First-principles data

rVV10 run on ordered Sr0.5Ca0.5S in No. 123 (remark: doubtful) finished: mean electron effective mass = 0.43 electron masses
GLLB-SC run on ordered BaSn0.5Ge0.5S2, isolated sheet finished: mean electron effective mass = 0.35 electron masses
PBE run on CsRbTeI6 in No. 216, +4.5% strain applied along the [001] axis finished: mean electron effective mass = 0.33 electron masses
r2SCAN run on Cu4In3AlO8 in P2/m, -0.5% uniaxial strain along [001] finished: mean electron effective mass = 0.52 electron masses
LAK run on Sr2TiPbO6 in No. 87 finished: mean electron effective mass = 0.39 electron masses
LDA run on ordered In0.25Ga0.25Al0.5P in No. 8, -4.5% (001) biaxial strain, out-of-plane dimension fixed finished: mean electron effective mass = 0.32 electron masses
LDA run on K3Cl2I in No. 187 finished: mean electron effective mass = 0.40 electron masses
PBE run on Ruddlesden-Popper Ba3Zr2S7 in No. 139, under biaxial strain of -0.8% in the (001) plane finished: mean electron effective mass = 0.25 electron masses
LDA run on ordered PbZr0.5Ti0.5O3 in No. 99 (remark: doubtful) finished: mean electron effective mass = 0.80 electron masses
optB88-vdW run on Li3PS4 in I-42m finished: mean electron effective mass = 1.03 electron masses
PBE run on YNbO4 in Cmmm finished: mean electron effective mass = 0.89 electron masses
PBEsol run on Ge3Si3N8 in C2 finished: mean electron effective mass = 0.37 electron masses
optB88-vdW run on SbTaCl8 in No. 65, 2 GPa finished: mean electron effective mass = 0.54 electron masses
PBEsol run on Ba2SrTi3O9 in P4mm finished: mean electron effective mass = 0.58 electron masses
PBEsol run on LaBiAl2O6 in No. 155 finished: mean electron effective mass = 0.32 electron masses
PBE run on Pb2SbNbO6 in No. 38 finished: mean electron effective mass = 0.57 electron masses
TASK run on CoGa2O4 in Fd-3m (remark: doubtful: the result may have an error that comes from the set-up or the analysis) finished: mean electron effective mass = 0.35 electron masses
r2SCAN+rVV10 run on zinc blende aluminum antimonide, under biaxial strain of -4.5% in the (001) plane finished: mean electron effective mass = 0.30 electron masses [measured: unstrained AlSb (zincblende, F-43m): electron mass = 0.39 m_e]
rev-vdW-DF2 run on SrSnO2 in No. 99 finished: mean electron effective mass = 0.38 electron masses
PBE+U run on ordered PbHf0.5Ti0.5O3 in No. 38 finished: mean electron effective mass = 0.30 electron masses
SCAN run on ordered In0.25Ga0.75N in No. 6, +2% strain applied along the [010] axis finished: mean electron effective mass = 0.13 electron masses
PBE run on W2MoS6, sheet, -0.5% biaxial strain in its plane finished: mean electron effective mass = 0.41 electron masses
SCAN run on Cs2AgGaCl6 in P-3m1, +1.6% uniaxial strain along [0001] finished: mean electron effective mass = 0.79 electron masses
PBE run on SrAg2ZrS4 in Cmm2 finished: mean electron effective mass = 0.57 electron masses